First-principles data

corundum-type In2S3 was studied in r2SCAN, where its formation energy equals -0.75 eV per atom. In the lab, In2S3 (I41/amd) shows a formation enthalpy of -355.6 kJ/mol, or -0.7371 eV/atom (298 K).
Within r2SCAN+U, monoclinic Ni5F12 in C2/m, no. 12 is found to have a formation energy of -2.04 eV per atom.